We ran DFT (PBEsol) on MnSn (space group P2_13, #198) and found that its magnetic moment per atom is 1.11 μB/atom.
We ran PW91 on CoCuAl2 (space group P4/mmm, #123) (at 2.5 GPa) and found that its magnetic moment per atom is 0.10 μB/atom.
When Co2NiGaN (space group P4/mmm, #123) is calculated with DFT-LDA, the magnetic moment per atom is 0.26 μB/atom.
When VSeTe (space group P-6m2) (-3.6% biaxial strain in the (0001) plane, other dimensions held) is calculated with rev-vdW-DF2, the magnetic moment per atom is 0.28 μB/atom.
When VTaO4 (space group P-4m2, #115) is calculated with PBE+U, the magnetic moment per atom is 0.33 μB/atom.
We ran PW91 on CaCo4O8 (space group R-3m) and found that its magnetic moment per atom is 0.15 μB/atom.
When ReMn5Pt2 (space group P4/mmm, #123) (+3% (001) biaxial strain) is calculated with DFT (PBEsol), the magnetic moment per atom is 0.70 μB/atom.
Experiment gives unstrained Fe3Co (phase not stated) a saturation moment per atom of 2.5 μB (approximate peak value of Fe-Co alloys near this composition). When Fe3Co (space group Cmmm, #65) (ε_[001] = -0.75%, uniaxial) is calculated with DFT-LDA, the magnetic moment per atom is 1.95 μB/atom.
When CdCl2-type nickelous chloride (ε_biax = -4.5% in the (0001) plane, all other strains zero) is calculated with DFT-LDA, the magnetic moment per atom is 0.67 μB/atom.
When Cs3LuV2O8 (space group P-3m1, #164) is calculated with PBE+U, the magnetic moment per atom is 0.00 μB/atom.
When Mn3Ag2Cu5 (space group P4/mmm, #123) (with the lattice vectors of Mn3Ag2Zn5) is calculated with DFT-LDA, the magnetic moment per atom is 1.09 μB/atom.
When CsCl-type CoSi (space group Pm-3m) is calculated with DFT-LDA, the magnetic moment per atom is 0.22 μB/atom.
When MgMnSe2 (space group I41/amd) is calculated with HSE06 hybrid DFT, the magnetic moment per atom is 0.00 μB/atom.
We ran r2SCAN meta-GGA on WFe2Al (space group Fm-3m, #225) (remark: not the ground state) and found that its magnetic moment per atom is 0.23 μB/atom.
When Cu3O4 (space group Fd-3m, #227) is calculated with DFT (PBEsol), the magnetic moment per atom is 0.31 μB/atom.
We ran r2SCAN meta-GGA on Ag3Fe (space group Fm-3m) and found that its magnetic moment per atom is 0.78 μB/atom.
We ran DFT (PBE) on IrCo2 (space group P3m1, #156) (ε_biax = -3% in the (0001) plane, all other strains zero) and found that its magnetic moment per atom is 0.00 μB/atom.
When CoAg (space group R-3m) (at 12 GPa) is calculated with DFT (PBE), the magnetic moment per atom is 0.83 μB/atom.
When GdFe9Ge2 (space group I41/amd) is calculated with PBE+U, the magnetic moment per atom is 0.97 μB/atom.
We ran DFT (PBE) on KCo2Se2 (space group I4/mmm, #139) (at 1.5 GPa) and found that its magnetic moment per atom is 0.40 μB/atom.
When BaZrNi10 (space group P6/mmm, #191) is calculated with DFT (PBEsol), the magnetic moment per atom is 0.26 μB/atom.
We ran DFT (PBE) on Mn5Co4Ni (space group P4/mmm, #123) and found that its magnetic moment per atom is 2.07 μB/atom.
We ran DFT (PBEsol) on DyAuSn (space group P6_3mc, #186) and found that its magnetic moment per atom is 1.59 μB/atom.
When Sr2GaMnO5F (space group Pmmm, #47) is calculated with r2SCAN meta-GGA (remark: not the ground state), the magnetic moment per atom is 0.30 μB/atom.
When ZrTi2VO8 (space group Cm, #8) is calculated with r2SCAN+rVV10, the magnetic moment per atom is 0.08 μB/atom.
When Mn4Te3Se (space group R-3m, #166) (+1.5% [0001] uniaxial strain, lateral dimensions fixed) is calculated with DFT (PBE), the magnetic moment per atom is 0.00 μB/atom.
When MnCoPtNi5 (space group Pmmm) (-0.5% biaxial strain in the (001) plane) is calculated with DFT (PBE), the magnetic moment per atom is 1.05 μB/atom.
We ran DFT (PBEsol) on CoAu2Cu (space group C2/m, #12) and found that its magnetic moment per atom is 0.43 μB/atom.
We ran DFT (PBEsol) on Fe2Co3Ni3 (space group P-4m2, #115) and found that its magnetic moment per atom is 1.47 μB/atom.
We ran PW91 on CoZnO3 (space group R-3, #148) (ε_[0001] = +1%, uniaxial) and found that its magnetic moment per atom is 0.20 μB/atom.
We ran r2SCAN meta-GGA on Cu2Ga2HfSnO8 (space group Imm2, #44) and found that its magnetic moment per atom is 0.03 μB/atom.
Measurements on LaCoO3 (perovskite, pseudocubic) find a saturation moment per atom of 0.7 μB (10 K, per Co, at 25 kOe in plane; epitaxial film, tensile-strained on SrTiO3/Si(100), SQUID magnetometry). When cubic lanthanum cobaltate is calculated with WC (remark: doubtful), the magnetic moment per atom is 0.31 μB/atom.